Calculated properties

| Formula | Symmetry | Case | Method | Closest tantalum–oxygen distance, charge state +3 [Å] | Closest tantalum–oxygen distance, charge state +1 [Å] | Closest tantalum–oxygen distance, charge state 0 [Å] | Closest tantalum–oxygen distance, charge state -2 [Å] | Closest tantalum–oxygen distance, charge state -3 [Å] |
|---|---|---|---|---|---|---|---|---|
| α-Al2O3 | R-3c | interstitial Ta | HSE06 hybrid DFT | 1.89 | 2.14 | 2.16 | 2.17 | 2.19 |